Simulation summary

Crystal & Space group & Case & Theory & Remark & Result \\
\hline
Ga$_4$PN$_2$Sb & #160 & - & r2SCAN & doubtful: the cells may differ in a second way, such as a distortion that only some of them made, so their differences needn't come from the stated change & near-Fermi-level density of states (DOS, window half-width ≈ 0.2 eV) 0.183 states/eV per atom \\
K3VO4 & Imm2 & - & HISS & - & calculated energy gap 5.35 eV \\
IrPdCuGa & #216 & - & r2SCAN+rVV10+SOC & - & ΔH$_f$ -0.33 eV/atom \\
Mo3IrCuAl3 & P3m1 & - & PBEsol & - & V/N 15.4 A^3/atom \\
CdPtAgAu$_5$ & #71 & - & PBEsol & - & polycrystalline P-wave velocity 3.496 km/s; shear sound speed (polycrystalline) 1.383 km/s; elastic Debye temperature θ$_D$ 181.9 K \\
HfZrRu2Bi2 & P-4m2 & on the lattice of HfZrRu2Sb2 & r2SCAN & without LO-TO splitting & top zone-centre optical mode 208 1/cm \\
MoSi$_3$C$_4$ & #156 & - & PBEsol & - & V/N 10.9 A^3/atom \\
CdZnSnSe$_4$ & #82 & ε$_{biax}$ = -1% in the (001) plane & r2SCAN & - & strain component in the direction normal to (001) 1.095 % \\
Zr2Co & I4/mmm & - & r2SCAN+SOC & - & near-Fermi-level density of states (DOS, window half-width ≈ 0.2 eV) 0.739 states/eV per atom; highest spin magnetic moment among all atomic sites 1.578 μB; largest single-atom μ$_{orb}$ (magnitude) 0.050 μB \\
NaCdPSe4 & I-4 & - & HSE06+BSE & - & lowest direct exciton binding energy 0.889 eV \\
Cu2Al & C2/m & on the lattice of Ag2Al & EAM (force field) & - & minimum optical phonon frequency ω$_{min}$ at the Γ point (imaginary modes negative) 33.17 1/cm \\
TiSnPtS$_6$ & #146 & external pressure of 4 GPa & rVV10 & doubtful: the gap is so narrow that the bands may be crossed or inverted & calculated energy gap 0.06 eV \\
ordered Ba$_{0.5}$Sr$_{0.5}$Bi$_5$ & #12 & - & HSE06 & - & V/N 34.0 A^3/atom \\
LaMo$_2$Si$_2$C & #123 & uniaxial strain ∥ [110]: +2.4% & vdW-DF3-opt2 & - & V/N 16.4 A^3/atom \\
ordered GaSe$_{0.5}$S$_{0.5}$ & #156 & uniaxial strain ∥ [1$\bar{1}$00]: +1.5% & r2SCAN+D3(BJ) & - & calculated energy gap 1.64 eV \\
YSbSe & #139 & - & PBEsol & - & B$_0$ 75 GPa \\
Ta2Pd5RuSi4 & I4/mmm & - & HISS & - & near-Fermi-level density of states (DOS, window half-width ≈ 0.4 eV) 0.441 states/eV per atom \\
TiMn$_2$Ga & #225 & - & PBEsol & doubtful; without LO-TO splitting & top zone-centre optical mode 293 1/cm \\
Mg$_2$NiZn & #225 & - & HSE06 & - & c$_{44}$ 65.27 GPa; isotropic Poisson ratio (VRH) 0.293 \\
VPdSi$_2$ & #123 & - & PET-OMAD-S (machine-learned potential) & without LO-TO splitting & top zone-centre optical mode 343 1/cm \\
ordered MgS$_{0.25}$Se$_{0.75}$ & #221 & +1.6% uniaxial deformation along [110], cell otherwise fixed & PET-OMAD-S (machine-learned potential) & - & total energy per atom referenced to zero strain 1.874 meV atom⁻¹; longitudinal stress in uniaxial tension (+) or compression (−) 1.907 GPa \\
TlSbBr$_6$ & #12 & - & r2SCAN & - & V/N 38.0 A^3/atom \\
Fe$_2$C & #140 & - & HSE06 & - & near-Fermi-level density of states (DOS, window half-width ≈ 0.2 eV) 0.261 states/eV per atom; DOS spin polarization near E$_F$ -21.02 %; highest spin magnetic moment among all atomic sites 3.064 μB \\
RuAgZnSn & #216 & - & r2SCAN+SOC & - & near-Fermi-level density of states (DOS, window half-width ≈ 0.2 eV) 0.535 states/eV per atom; avg. Fermi velocity v$_F$ 6.066 10⁵ m/s \\